Calculated properties

Task: estimate the GAM result for NbCu3Al2 (P63/mmc).
Answer: electronic density of states near the Fermi level (within about 0.4 eV) 0.430 states/eV per atom

Q: What does PBEsol give for HfScRu (Pmmm) (-0.75% uniaxial deformation along [010])?
A: The electronic density of states near the Fermi level (within about 0.4 eV) is 0.799 states/eV per atom, the E(ε) − E(0) is 0.503 meV atom⁻¹ and the longitudinal stress in uniaxial tension (+) or compression (−) is -1.145 GPa.

Q: What does r2SCAN give for CuMoF6 (R-3)?
A: The electronic density of states near the Fermi level (within about 0.4 eV) is 0.479 states/eV per atom, the spin polarisation near the Fermi level is 99.97 % and the highest spin moment of any atom is 1.308 μ_B.

Q: What does mBEEF give for Ti8Co3Cu5 (P4mm)?
A: The electronic density of states near the Fermi level (within about 0.4 eV) is 0.732 states/eV per atom, the spin polarisation near the Fermi level is -16.34 % and the highest spin moment of any atom is 1.640 μ_B.

Q: What does TASK give for Cr3AgSe8 (C2/m)?
A: The electronic density of states near the Fermi level (within about 0.4 eV) is 0.366 states/eV per atom, the spin polarisation near the Fermi level is 44.94 % and the highest spin moment of any atom is 3.367 μ_B.

Task: estimate the PBEsol result for Zr2Cu3Ga (Fmmm).
Answer: electronic density of states near the Fermi level (within about 0.4 eV) 0.562 states/eV per atom

Task: estimate the PBEsol result for TiAlMo12 (P2/m) (at 3 GPa).
Answer: electronic density of states near the Fermi level (within about 0.4 eV) 0.611 states/eV per atom

Task: estimate the r2SCAN+rVV10 result for TaCoIrAl5 (P2) (Pmm2 order).
Answer: electronic density of states near the Fermi level (within about 0.4 eV) 0.446 states/eV per atom

Q: What does r2SCAN give for Mg4NiRhFe2Sb4 (I222)?
A: The electronic density of states near the Fermi level (within about 0.4 eV) is 0.414 states/eV per atom, the spin polarisation near the Fermi level is -9.97 % and the highest spin moment of any atom is 2.657 μ_B.

Q: What does rSCAN give for BiO2 (P42/mnm) (initial structure: rutile)?
A: The electronic density of states near the Fermi level (within about 0.4 eV) is 0.346 states/eV per atom.

Q: What does r2SCAN give for FeCoPd4Ni10 (C2/m) (+1% uniaxial deformation along [010])?
A: The electronic density of states near the Fermi level (within about 0.4 eV) is 0.989 states/eV per atom, the spin polarisation near the Fermi level is -66.54 %, the highest spin moment of any atom is 3.125 μ_B, the E(ε) − E(0) is 0.797 meV atom⁻¹ and the longitudinal stress in uniaxial tension (+) or compression (−) is 2.024 GPa.

Q: What does r2SCAN give for NbPdSi (Pnma) (-2.4% isotropic strain within the (010) plane) (remark: doubtful: the average over energy may be far from the value at the Fermi level itself, and can even change the other way)?
A: The electronic density of states near the Fermi level (within about 0.4 eV) is 0.528 states/eV per atom.